Within vdW-DF2, As substituting for Se (site 1 of 2) in Hg4SSe3 in Pmn21 (1 in 12) is found to have a computed HOMO-LUMO energy gap ΔE_HL of 0.000 eV. A substitutional Zn impurity at the Ga site (ZnGa) (site 3 of 3) in monoclinic gallium aluminum arsenide Ga3AlAs4 in P21, #4 (1 in 12) was studied in GGA-PBEsol, where its computed HOMO-LUMO energy gap ΔE_HL equals 0.000 eV. Within DD-r2SCANH, a substitutional Ta impurity at the Ti site (TaTi) in Ruddlesden-Popper Sr2TiO4 in I4/mmm, #139 (1 in 9) is found to have a computed HOMO-LUMO energy gap ΔE_HL of 0.000 eV. A substitutional N impurity at the S site (NS) (site 2 of 5) in trigonal Mo3S5Se in P3m1, #156 (1 in 20) was studied in r2SCAN+rVV10, where its computed HOMO-LUMO energy gap ΔE_HL equals 0.000 eV. Within SOGGA, Au substituting for Hg (site 3 of 3) in Hg3Zn5S6Se2 in P3m1 (1 in 9) is found to have a computed HOMO-LUMO energy gap ΔE_HL of 0.000 eV. Within MS0, Sb substituting for S in vysotskite (PdS) in P42/m (1 in 16) is found to have a computed HOMO-LUMO energy gap ΔE_HL of 0.000 eV. A substitutional Au impurity at the Zn site (AuZn) in rhombohedral zinc lead fluoride ZnPbF6 in R-3, #148 (1 in 4) was studied in HSE, where its computed HOMO-LUMO energy gap ΔE_HL equals 1.658 eV, its total spin moment m_s of the cell equals 1 μB and its highest spin moment of any atom equals 0.740 μB. A substitutional Hg impurity at the In site (HgIn) in rocksalt InN (1 in 16) was studied in vdW-DF2, where its computed HOMO-LUMO energy gap ΔE_HL equals 0.000 eV. A substitutional Cd impurity at the In site (CdIn) in trigonal barium indium chromium fluoride BaInCrF6 in P3m1, #156 (1 in 6) was studied in B3PW91, where its computed HOMO-LUMO energy gap ΔE_HL equals 2.141 eV, its total spin moment m_s of the cell equals 19 μB and its highest spin moment of any atom equals 2.851 μB. rhombohedral Y8CGe3Te4 in R-3m, #166 was studied in r²SCAN, where its computed HOMO-LUMO energy gap ΔE_HL equals 0.000 eV. Within mBEEF, monoclinic Hf5Se7Te3 in Cm, #8 is found to have a computed HOMO-LUMO energy gap ΔE_HL of 0.053 eV. Within DD-RSH-CAM, a neutral N vacancy (site 1 of 5) in Ga2Al3N5 in R3m (40-atom cell) is found to have a computed HOMO-LUMO energy gap ΔE_HL of 0.000 eV. Within HSE, orthorhombic Hg3SSeTe in Imm2, #44 is found to have a computed HOMO-LUMO energy gap ΔE_HL of 0.000 eV. Within r2SCAN+D3(BJ), a neutral K vacancy (14-fold site) in K5PtAuO2 in P4/mmm (36-atom cell) is found to have a computed HOMO-LUMO energy gap ΔE_HL of 0.000 eV. Within PBEsol+D3(BJ), a neutral vacant Au site (VAu) (next to 3 As) in hexagonal Sr2Au2PAs in P-6m2, #187 (24-atom cell) is found to have a computed HOMO-LUMO energy gap ΔE_HL of 0.000 eV. Within HSE, a substitutional Se impurity at the Br site (SeBr) in tetragonal cesium thallium titanium bromide Cs2TlTiBr6 in I4/mmm, #139 (1 in 18) is found to have a computed HOMO-LUMO energy gap ΔE_HL of 2.331 eV, a total spin moment m_s of the cell of 2 μB and a highest spin moment of any atom of 0.912 μB.